Computed values

- Mo(C<sub>6</sub>H<sub>6</sub>)* on a-Al<sub>2</sub>O<sub>3</sub> (7.2 OH/nm², formed via Mo(C<sub>6</sub>H<sub>6</sub>)<sub>2</sub> → Mo(C<sub>6</sub>H<sub>6</sub>)* + C<sub>6</sub>H<sub>6</sub>), reaction Mo(C6H6)* + H2 → Mo(H2)* + C6H6 (with the co-reactant's H-H bond parted), 1.11 nm² periodic slab model: r2SCAN+rVV10 (remark: one patch of a glass that a learned potential made; the precursor's own reaction is doubtful; the slab has a lower form) product-state length of the newly formed Mo–H bond 1.75 Å
- amorphous Si<sub>3</sub>N<sub>4</sub> (4.3 NH<sub>2</sub>/nm², 4.3 NH/nm²) after the reaction Mo(cht)(CO)<sub>3</sub> → Mo(cht)(CO)<sub>2</sub>* + CO, reaction Mo(cht)(CO)2* + H2 → Mo(cht)(CO)(H2)* + CO, 1.16 nm² periodic slab model: r2SCAN+rVV10 (remark: its edge-sharing tetrahedra may be unusually reactive; one patch of a glass that a learned potential made; the slab has a lower form) product-state length of the newly formed Mo–H bond 1.82 Å
- Si(100)-(2×1), with one H on each dimer atom, carrying the product of Mo(CO)6 → Mo(CO)5* + CO, reaction Mo(CO)5* + H2 → Mo(CO)4(H2)* + CO, 1.18 nm² periodic slab model: r2SCAN+rVV10 product-state length of the newly formed Mo–H bond 1.97 Å
- amorphous TiO2 with 4.1 OH per nm², carrying the product of O-H* + MoCl5 → O-MoCl4* + HCl, reaction MoCl4* + H2 → MoHCl3* + HCl, 1.46 nm² cell: r2SCAN+rVV10 (remark: one patch of a glass that a learned potential made) product-state length of the newly formed Mo–H bond 1.66 Å
- α-cristobalite SiO2(101) with 4.9 single silanols per nm², reaction O-MoCl4* + Si2H6 → O-MoHCl3* + SiH2(SiH3)Cl (ligand swap with a co-reactant; following O-H* + MoCl5 → O-MoCl4* + HCl; the grafted Mo is bonded to one O of the surface), 1.63 nm² cell: r2SCAN+rVV10 bond distance of the new Mo-H bond in the product state 1.66 Å